When Mo_W^{0} (site 2 of 3) in orthorhombic Mo6W5Ta [Immm] (24-atom cell, from the pure elements) is calculated with r²SCAN+SOC (remark: doubtful: it includes the strain energy of another functional's geometry), the formation energy is 0.0 eV. When V_Pb^{0} in hexagonal Pb3NiY5 [P6_3/mcm] (36-atom cell, from the pure elements) is calculated with r²SCAN+rVV10, the formation energy is 3.1 eV. We ran DFT-r2SCAN on a neutral Ti vacancy in Ti3In [Pm-3n] (32-atom cell, In-rich) and found that its formation energy is 1.8 eV. We ran WC on V_Ag^{0} in tetragonal AgBaO2 [P4/mmm] (32-atom cell, from the pure elements) (remark: doubtful: it includes the strain energy of another functional's geometry) and found that its formation energy is 1.1 eV. We ran MACE-MPA-0 (machine-learned potential) on a neutral Zn vacancy in Sn2ZnO3 [Pmn21] (24-atom cell, from the pure elements) (remark: doubtful: it includes the strain energy of another functional's geometry) and found that its formation energy is 1.4 eV. When a neutral Ta vacancy (site 3 of 3) in Ta5Cr [Cmmm] (24-atom cell, Ta-rich) is calculated with r²SCAN+rVV10, the formation energy is 3.1 eV. We ran DFT-r2SCAN on V_Zn^{0} in hexagonal ZnAuRh2Ba4 [P-6m2] (32-atom cell, from the pure elements) and found that its formation energy is 0.9 eV. We ran DFT-r2SCAN on V_Fe^{0} in tetragonal AlZnFe2 [I4/mmm] (36-atom cell, from the pure elements) and found that its formation energy is 1.2 eV. We ran MS0 on V_Mg^{0} in tetragonal PdTiMg [P4/nmm] (54-atom cell, from the pure elements) (remark: doubtful: it includes the strain energy of another functional's geometry) and found that its formation energy is 1.6 eV. We ran DFT (LDA) on a neutral Bi-on-Sb antisite in Bi2Sb2S3 [R-3m] (28-atom cell, from the pure elements) (remark: doubtful: it includes the strain energy of another functional's geometry) and found that its formation energy is 0.0 eV. We ran DFT-r2SCAN on V_C^{0} (site 4 of 5) in monoclinic Ta4Zr2C5Si [Pm] (24-atom cell, from the pure elements) and found that its formation energy is 1.8 eV. When Y_i^{0} in trigonal Ga2PdY3Mg3 [P31m] (27-atom cell, from the pure elements) is calculated with DFT-r2SCAN (remark: doubtful: a label or description may not fit the structure that was computed), the formation energy is 2.9 eV. When Mg_In^{0} in cubic InMgCl3 [Pm-3m] (40-atom cell, from the pure elements) is calculated with DFT-HSE06 (remark: doubtful: it includes the strain energy of another functional's geometry), the formation energy is 0.8 eV. When V_O^{0} in cubic MgSr3O [Pm-3m] (40-atom cell, from the pure elements) is calculated with SevenNet-0 (machine-learned potential), the formation energy is 5.7 eV. We ran DFT-PBEsol on P_B^{0} (next to 2 N) in orthorhombic B4N3P [Amm2] (64-atom cell, from the pure elements) and found that its formation energy is 5.8 eV. We ran MACE-MPA-0 (machine-learned potential) on Rh_i^{0} in rhombohedral Ga4CoRh2La [R-3m] (32-atom cell, from the pure elements) and found that its formation energy is 0.0 eV. When a neutral Si-on-C antisite (next to 3 Mo and 3 Ti) in Ti2MoC2Si [P63mc] (48-atom cell, from the pure elements) is calculated with MS-PBEl (remark: doubtful: it includes the strain energy of another functional's geometry), the formation energy is 3.2 eV. We ran PET-OMAD-S (machine-learned potential) on V_S^{0} (site 2 of 3) in monoclinic Sc8P3S4 [C2/m] (30-atom cell, from the pure elements) and found that its formation energy is 5.0 eV. When Te_i^{0} in triclinic InMnAgTe3 [P1] (36-atom cell, from the pure elements) is calculated with DFT (LDA) (remark: doubtful: it includes the strain energy of another functional's geometry), the formation energy is 1.1 eV. When V_Te^{0} in tetragonal Pd5MgTe [P4/mmm] (28-atom cell, from the pure elements) is calculated with PET-MAD-S 1.6 (machine-learned potential), the formation energy is 3.3 eV. When v_Ga^{0} in tetragonal GaPtV [I4mm] (27-atom cell, from the pure elements) is calculated with DFT-HSE06 (remark: doubtful: it includes the strain energy of another functional's geometry), the formation energy is 1.4 eV. We ran DFT-HSE06 on a neutral B vacancy (site 2 of 5) in LiB6C [Amm2] (64-atom cell, from the pure elements) (remark: doubtful: it includes the strain energy of another functional's geometry) and found that its formation energy is 5.8 eV. When Ca_In^{0} in orthorhombic Ga2InCa5 [Fmmm] (32-atom cell, from the pure elements) is calculated with BEEF-vdW (remark: doubtful: it includes the strain energy of another functional's geometry), the formation energy is 2.0 eV. We ran r²SCAN+rVV10 on B_i^{0} in tetragonal Ga4Co2Mn [P4/mmm] (28-atom cell, from the pure elements) (remark: doubtful: it includes the strain energy of another functional's geometry) and found that its formation energy is 1.8 eV. When V_Mg^{0} in orthorhombic AlPtMg [Pnma] (24-atom cell, from the pure elements) is calculated with DFT-PBEsol, the formation energy is 2.3 eV. We ran DFT (LDA) on V_Ga^{0} (site 1 of 3) in tetragonal Ga4Ni3IrY2 [P-4m2] (30-atom cell, from the pure elements) (remark: doubtful: it includes the strain energy of another functional's geometry) and found that its formation energy is 2.0 eV. We ran DFT-r2SCAN on a neutral Zr vacancy in HfZrN2O [I4mm] (25-atom cell, from the pure elements) and found that its formation energy is 14.4 eV. We ran r²SCAN+rVV10 on a neutral S-on-Se antisite (site 2 of 2) in Pb5S2Se2Te [Cm] (30-atom cell, from the pure elements) (remark: doubtful: it includes the strain energy of another functional's geometry) and found that its formation energy is 0.0 eV. When V_Se^{0} (next to 1 Mo and 2 Nb) in a sheet of Mo2NbSe6 (27-atom cell, from the pure elements) is calculated with DFT-HSE06 (remark: doubtful: it includes the strain energy of another functional's geometry), the formation energy is 3.1 eV. When V_Cu^{0} (next to 12 Cu) in cubic Cu7Ge [Fm-3m] (32-atom cell, Ge-rich) is calculated with DFT (LDA) (remark: doubtful: it includes the strain energy of another functional's geometry), the formation energy is 1.1 eV. We ran vdW-DF2 on O_i^{0} in cubic ZnCdSc4O8 [F-43m] (28-atom cell, from the pure elements) and found that its formation energy is 1.2 eV. We ran DFT (LDA) on V_Pt^{0} in tetragonal Cu9Pd2Pt [P4/mmm] (48-atom cell, from the pure elements) (remark: doubtful: it includes the strain energy of another functional's geometry) and found that its formation energy is 2.6 eV.